homogeneous gas-phase step Ir(Me-amd)(CO)2 + Cl ⟶ Ir(CH3NC(CH2)NCH3)(CO)2 + HCl, with Me-amd = N,N'-dimethylacetamidinate, Me-amd: N,N'-dimethylacetamidinate
functional: PW6B95-D3(BJ)//ωB97X-D3(BJ)
remark: the same calculation in ωB97M-V missed its lab check on activation energies; the saddle lies below the separated products
activation enthalpy ΔH‡ at 298 K for the doublet pathway from isolated reactants: -35.2 kJ/mol

diamond cubic Si (space group Fd-3m, #227), defect pair of a substitutional Te atom and a substitutional Sn atom (TeSi–SnSi), spin-polarized, total moment 1 μB at charge state +1 and 0 μB at charge state 0
functional: HISS
remark: depends on the cell's size; such values missed their lab check
vertical transition energy for radiative electron capture, initial charge state +1: 0.09 eV
vertical optical transition energy for electron ionization at q = 0: 0.12 eV
Eem^vert (h⁺ capture, initial q = 0): 1.30 eV
vertical absorption energy for exciting a valence band electron to the defect at charge +1: 1.33 eV

amorphous SiO2 surface model (OH coverage = 4.1 nm⁻²), band of the antisymmetric Si-O stretch of O bonded to two Si (one mode per cell) at the reacting site before the step O-H* + O-SiH3* → (O)2SiH2* + H2 (earlier: SiH3(NiPr2) binds at O-H and loses NiPr2 as HNiPr2), lateral cell size 1.5 nm²
functional: DFT-PBEsol
remark: not checked against measurements; one small patch, and a learned potential made the glass
IR intensity per cell with the field normal to the surface: 73 km/mol

monoclinic ZrO2 (space group P21/c, #14), defect pair of an O self-interstitial and a Si-on-Zr substitution (O(i)–Si(Zr)), charge +1, spin 1/2, about C1 symmetry, nucleus: O with 1 O at 1.32 Å, 1 Si at 1.85 Å and 1 Zr at 2.71 Å, part of the defect and with the most spin
functional: DFT-HSE06
¹⁷O A-tensor eigenvalue of smallest magnitude: 46.1 MHz
intermediate-magnitude principal value of the ¹⁷O hyperfine tensor: 49.4 MHz
principal component of A(¹⁷O) with the largest absolute value: -240 MHz
core contribution to the ¹⁷O Fermi contact term: 80.4 MHz